Simulation summary

[DFT-PBE] orthorhombic Ni4P (space group Cmcm): ρ_calc = 7.94 g/cc, signed distance to the hull of all other phases (positive above) = 69 meV atom⁻¹, cohesive energy Ec = 4.79 eV/atom, N(EF) = 0.84 per eV per atom; vs experiment: Ni4P (amorphous): density = 8.13 g/cm³
[DFT (r2SCAN)] tetragonal RbAuF2 (space group P4/mmm): ρ_calc = 6.39 g/cc, signed distance to the hull of all other phases (positive above) = 69 meV atom⁻¹, cohesive energy Ec = 3.35 eV/atom
[r²SCAN+rVV10] NaAg2PS4 (space group I-42m): ρ_calc = 3.98 g/cc, signed distance to the hull of all other phases (positive above) = 9 meV atom⁻¹, cohesive energy Ec = 3.43 eV/atom
[DFT (r2SCAN)] rhombohedral Mg2NCl (space group R-3m): ρ_calc = 2.79 g/cc, cohesive energy Ec = 3.72 eV/atom
[DFT (r2SCAN)] trigonal CoAs2O6 (space group P-31m): ρ_calc = 5.70 g/cc, signed distance to the hull of all other phases (positive above) = -38 meV atom⁻¹, cohesive energy Ec = 4.37 eV/atom
[DFT (r2SCAN)] trigonal Mg2MnNCl3 (space group P3m1): ρ_calc = 2.86 g/cc, signed distance to the hull of all other phases (positive above) = 102 meV atom⁻¹, cohesive energy Ec = 3.73 eV/atom
[r²SCAN+rVV10] RbFeVO4 (space group I-4): ρ_calc = 3.46 g/cc, cohesive energy Ec = 5.35 eV/atom
[DFT (r2SCAN)] rhombohedral Ir3Ga2S2 (space group R-3m): ρ_calc = 11.47 g/cc, signed distance to the hull of all other phases (positive above) = 142 meV atom⁻¹, cohesive energy Ec = 5.05 eV/atom, N(EF) = 0.50 per eV per atom
[DFT (r2SCAN)] tetragonal GdAsO4 (space group I41/amd): ρ_calc = 6.04 g/cc, signed distance to the hull of all other phases (positive above) = -198 meV atom⁻¹, cohesive energy Ec = 5.61 eV/atom
[DFT (r2SCAN)] TcN (space group P63/mmc): ρ_calc = 9.70 g/cc, signed distance to the hull of all other phases (positive above) = 170 meV atom⁻¹, cohesive energy Ec = 5.51 eV/atom, N(EF) = 0.63 per eV per atom
[DFT (r2SCAN)] orthorhombic BaRhPd4As3 (space group Cmcm): ρ_calc = 8.81 g/cc, signed distance to the hull of all other phases (positive above) = 5 meV atom⁻¹, cohesive energy Ec = 4.29 eV/atom, N(EF) = 0.51 per eV per atom
[r²SCAN+rVV10] hexagonal ordered Rb0.5Li0.5SbO3 (space group P63/mcm): ρ_calc = 4.56 g/cc, cohesive energy Ec = 4.36 eV/atom
[DFT (r2SCAN)] BiCl3 (space group P21/c): ρ_calc = 4.68 g/cc, signed distance to the hull of all other phases (positive above) = -282 meV atom⁻¹, cohesive energy Ec = 2.69 eV/atom; vs experiment: BiCl3 (Pna21): density = 4.75 g/cm³ (given as specific gravity), cohesive energy = 2.465 eV per atom (298 K, enthalpy of atomisation at 298.15 K)
[DFT (r2SCAN)] cubic Lu10Mn13C18 (space group I-43m): ρ_calc = 8.97 g/cc, signed distance to the hull of all other phases (positive above) = -29 meV atom⁻¹, cohesive energy Ec = 5.78 eV/atom, N(EF) = 0.12 per eV per atom
[r²SCAN+rVV10] rhombohedral Ag2La2MgTe5 (space group R3m): ρ_calc = 5.70 g/cc, signed distance to the hull of all other phases (positive above) = 68 meV atom⁻¹, cohesive energy Ec = 4.04 eV/atom
[r²SCAN+U] NiTcF6 (space group R-3): ρ_calc = 4.53 g/cc, signed distance to the hull of all other phases (positive above) = -69 meV atom⁻¹
[r²SCAN+rVV10] orthorhombic BaZn2Sb2 (space group Pnma): ρ_calc = 6.20 g/cc, signed distance to the hull of all other phases (positive above) = -58 meV atom⁻¹, cohesive energy Ec = 2.90 eV/atom
[DFT (r2SCAN)] hexagonal MgMn2 (space group P63/mmc): ρ_calc = 4.40 g/cc, cohesive energy Ec = 2.69 eV/atom, N(EF) = 0.553 per eV per atom
[DFT (r2SCAN)] rhombohedral Li2FeMoO6 (space group R3): ρ_calc = 4.53 g/cc, signed distance to the hull of all other phases (positive above) = 104 meV atom⁻¹, cohesive energy Ec = 4.99 eV/atom
[DFT (r2SCAN)] tetragonal BaB2Se4 (space group I4/m): ρ_calc = 4.68 g/cc, signed distance to the hull of all other phases (positive above) = 56 meV atom⁻¹, cohesive energy Ec = 4.32 eV/atom
[r²SCAN+rVV10] monoclinic KTl2GaF6 (space group C2/m): ρ_calc = 6.34 g/cc, signed distance to the hull of all other phases (positive above) = -7 meV atom⁻¹, cohesive energy Ec = 4.03 eV/atom
[r²SCAN+rVV10] NaZn(CO3)(OH) (space group Pc): ρ_calc = 3.34 g/cc, signed distance to the hull of all other phases (positive above) = 0 meV atom⁻¹, cohesive energy Ec = 4.67 eV/atom
[DFT (r2SCAN)] tetragonal MnSiN2 (space group I-42d): ρ_calc = 4.25 g/cc, signed distance to the hull of all other phases (positive above) = 149 meV atom⁻¹, cohesive energy Ec = 5.27 eV/atom; vs experiment: MnSiN2 (β-NaFeO2 type, Pna21): density = 4.22 g/cm³ (directly measured, not X-ray)
[DFT (r2SCAN)] cubic ThPtGe (space group F-43m): ρ_calc = 11.43 g/cc, signed distance to the hull of all other phases (positive above) = 122 meV atom⁻¹, cohesive energy Ec = 6.25 eV/atom